Computed values

r²SCAN+rVV10 with HSE06 band edges gives the trigonal MgAl2C2(0001)/high-temperature BaSiO3(001) heterojunction a valence band offset of MgAl2C2 with respect to BaSiO3 of 4.26 eV and a conduction band offset of MgAl2C2 with respect to BaSiO3 of 0.32 eV.

r²SCAN+rVV10 with HSE06 band edges gives R-3m As(0001) on I41/amd ScVO4(101) (remark: this method failed a lab check: a barrier's change between two metals on one substrate) an electron Schottky barrier of 1.59 eV and a hole Schottky barrier of 2.55 eV.

DFT (r2SCAN) gives c-BN(001) covered by TaMoN an areal energy density of the interface of 3.03 J/m².

hybrid DFT (HSE06) predicts that I-42d CuInTe2(110) on F-43m CdSe(110) has a valence band offset of CuInTe2 with respect to CdSe of 1.17 eV.

r²SCAN+rVV10 predicts that cubic YMg(111) on α-B6O(0001) (remark: this method failed a lab check: work of separation) has an interface separation energy of 3.97 J/m².

r²SCAN+rVV10 with HSE06 band edges predicts that Pm-3m YbIn(110) on I-4 ZnGa2Se4(100) (remark: this method failed a lab check: a barrier's change between two metals on one substrate) has an electron Schottky barrier of 0.78 eV and a hole Schottky barrier of 1.64 eV.

r²SCAN+rVV10 gives the Pt(111)/Re-terminated rhenium diboride-structured ReB2(0001) interface a work of interfacial separation per unit area of 5.94 J/m², an equilibrium wetting angle θeq of 0 deg and an interfacial separation of 2.10 angstrom.

DFT (r2SCAN) gives a film of V on Al2O3 (remark: a learned potential made the glass; this method failed a lab check: effective work function on HfO₂) an EWF of 3.800 eV.

r²SCAN with HSE06 band edges predicts that LaSi on BeTe(110) (remark: this method failed a lab check: a barrier's change between two contacts on one III–V crystal; this method failed a lab check: a barrier's change between two nitrides or other such compounds on Si or Ge) has an electron Schottky barrier of 1.52 eV and a hole Schottky barrier of 0.89 eV.

DFT (r2SCAN) predicts that La0.6Be0.4O1.3 in contact with GaSb (remark: a learned potential made the glass; this method failed its lab check) has an insulator density of 5.557 g/cm3 and a high-frequency dielectric constant of the insulator of 3.908.

r²SCAN with hybrid band edges gives amorphous Ba0.8Y0.2O1.1 on GaN (remark: a learned potential made the glass; this method failed a lab check: barrier for electrons) an electron barrier height of 1.098 eV.

HSE06 + spin-orbit coupling predicts that AlAs0.375P0.625/AlAs0.9375P0.0625, strained to GaAs0.375P0.625 (001) has a conduction band offset of AlAs0.9375P0.0625 with respect to AlAs0.375P0.625 of 0.077 eV, a valence band offset of AlAs0.375P0.625 with respect to AlAs0.9375P0.0625 of -0.347 eV, a computed Eg(AlAs0.375P0.625) of 2.043 eV and a computed Eg(AlAs0.9375P0.0625) of 1.773 eV.

r²SCAN+rVV10 predicts that ilmenite-type CaSnO3(0001) on TiO2(101) (P42/mnm) has an interface separation energy of 0.68 J/m², a shortest nearest-neighbour distance across the interface of 2.46 angstrom and an interface dipole Δ of -1.05 eV.

r²SCAN+rVV10 with HSE06 band edges predicts that the RuAl(110)/ML MoS2 contact (remark: this method failed a lab check: a barrier's change between two contacts, against spectra) has an electron Schottky barrier of 0.805 eV and a hole Schottky barrier of 1.273 eV.

r²SCAN+rVV10 predicts that orthorhombic TiSi(001) on zircon-type YVO4(100) has a shortest nearest-neighbour distance across the interface of 1.92 angstrom and an interface dipole Δ of -0.52 eV.

r²SCAN+rVV10 with HSE06 band edges gives tetragonal VNi3(101) on orthorhombic CuSbS2(001) (remark: this method failed a lab check: a barrier's change between two metals on one substrate) an electron Schottky barrier of 0.38 eV and a hole Schottky barrier of 1.26 eV.

a dielectric-dependent hybrid + spin-orbit coupling gives Y0.5Bi0.5InO3/La0.5Y0.5ScO3, strained to Ba0.5Pb0.5TiO3 (001) (remark: this method failed a lab check: barrier for electrons) a conduction band offset of La0.5Y0.5ScO3 with respect to Y0.5Bi0.5InO3 of 1.382 eV.

r²SCAN+rVV10 with HSE06 band edges predicts that P2/c LuTaO4(010) on I41/a BaWO4(101) has a valence band offset of LuTaO4 with respect to BaWO4 of -0.17 eV and a conduction band offset of LuTaO4 with respect to BaWO4 of -0.68 eV.

dielectric-dependent PBE0 predicts that Si0.5Ti0.5O1.22N0.52 in contact with InGaP2 (remark: a learned potential made the glass; this method failed its lab check) has a computed Eg of the dielectric of 4.572 eV.

r²SCAN+rVV10 gives tetragonal MgAs4(103) on tetragonal ZnGeAs2(100) an interface separation energy of 0.82 J/m², a shortest nearest-neighbour distance across the interface of 2.38 angstrom and an interface dipole Δ of -0.02 eV.

r²SCAN+rVV10 gives monoclinic TiO(20-1) on rhombohedral CuRhO2(01-12) (remark: this method failed a lab check: work of separation) an interface separation energy of 3.38 J/m².

r²SCAN+rVV10 predicts that cubic ScAl3(111) on rhombohedral ZnGeO3(0001) has a shortest nearest-neighbour distance across the interface of 1.97 angstrom and an interface dipole Δ of 0.25 eV.

r²SCAN+rVV10 gives cubic Laves phase YRh2(110) on cubic La2Hf2O7(110) a shortest nearest-neighbour distance across the interface of 2.16 angstrom and an interface dipole Δ of 1.18 eV.

r²SCAN+rVV10 with HSE06 band edges predicts that Au(001) on NaTaO3(120) (orthorhombic perovskite structure) has an electron Schottky barrier of 0.50 eV.